First-principles data

As measured, unstrained AgInTe2 (I-42d) has a smallest direct gap of 1.12 eV (300 K, absorption).
Q: What does M11 give for chalcopyrite AgInTe<sub>2</sub> (-1.6% biaxial strain in the (100) plane)?
A: The theoretical minimum direct energy gap is 5.059 eV.

Task: estimate the r2SCAN result for CsKLi<sub>2</sub>Te<sub>2</sub> (space group P4mm, no. 99).
Answer: formation energy -1.26 eV per atom

Task: estimate the PBEsol result for monoclinic CaGe<sub>2</sub>O<sub>5</sub> (remark: without LO-TO splitting).
Answer: ω<sub>max</sub>(Γ) 841 1/cm

Q: What does PBEsol give for InGa<sub>2</sub>N<sub>3</sub> (space group P3m1, no. 156) (on the lattice of InAl2N3) (remark: without LO-TO splitting)?
A: The ω<sub>max</sub>(Γ) is 758 1/cm.

Q: What does LDA give for Cu<sub>4</sub>Si (space group I4/m, no. 87) (+2.25% uniaxial strain along [001])?
A: The average volume per atom is 11.2 Å^3/atom.

Task: estimate the PBEsol result for CaPb<sub>4</sub>Se<sub>2</sub>S<sub>3</sub> (space group C2/m, no. 12) (remark: doubtful).
Answer: effective mass of electrons 0.22 m_e

Task: estimate the r²SCAN+D3(BJ) result for Tl<sub>2</sub>PBi (space group I-42d, no. 122).
Answer: average volume per atom 33.1 Å^3/atom

Q: What does PBEsol give for LiNbO3-type ZnTiO<sub>3</sub> (space group R3c, no. 161) (-4.5% uniaxial strain along [0001])?
A: The average volume per atom is 10.0 Å^3/atom.

Q: What does PBEsol give for CsRbLi<sub>2</sub>BrCl<sub>3</sub> (space group Cm, no. 8)?
A: The formation energy is -1.90 eV per atom.

Q: What does HSE12 give for NbRhCu<sub>4</sub> (space group F-43m, no. 216) (at 6 GPa)?
A: The density of states N(E) averaged over approximately E<sub>F</sub> ± 0.2 eV is 0.099 states/eV per atom.

Task: estimate the GW (G₀W₀@HSE06) result for BaAu<sub>2</sub>SiTe<sub>3</sub>Se (space group P1, no. 1) (-1.6% uniaxial strain along [100]).
Answer: theoretical minimum direct energy gap 1.571 eV

Task: estimate the PBEsol result for LaTaN<sub>2</sub>Se (space group P4mm, no. 99).
Answer: wavenumber of the lowest-lying optical phonon at the Brillouin zone centre (negative if imaginary) 105.1 1/cm